Computed values

Calculations on Cu2CrSe4 (I-42m) (+2% uniaxial strain along [001], other dimensions held) with rev-vdW-DF2 yield a strain energy per atom of 0.690 meV per atom and a stress along the uniaxial loading direction (positive for tension) of 0.602 GPa.
Calculations on intermetallic Fr₃RbCu₄ (Pmmm) (+0.5% biaxial strain in the (001) plane) with r2SCAN+rVV10+SOC yield a strain energy per atom of 0.132 meV per atom and a mean in-plane stress (negative in compression) of 0.117 GPa.
With r²SCAN, we obtain for Rb₂TeSeS₄ (P1) (+2.4% uniaxial strain along [001]) a strain energy per atom of 0.686 meV per atom and a stress along the uniaxial loading direction (positive for tension) of 0.276 GPa.
With r2SCAN+D3(BJ), we obtain for CdI2-type HfSe₂ (+4.5% uniaxial strain along [1-100]) (remark: doubtful: two programs disagree under rev-vdW-DF2) a strain energy per atom of 17.85 meV per atom.